DFT results

r²SCAN run on MnPd2As(110) surface [Fm-3m, cubic], MnPd2As termination above MnPd2As finished: outward displacement of the outermost Mn atoms relative to the slab centre = 0.07 angstrom, outward displacement of the outermost Pd atoms relative to the slab centre = -0.10 angstrom, outward displacement of the outermost As atoms relative to the slab centre = -0.03 angstrom
r²SCAN run on AgAuF5(010) surface [P-1, triclinic], half a layer of Au termination above F finished: outward displacement of the outermost Au atoms relative to the slab centre = -0.64 angstrom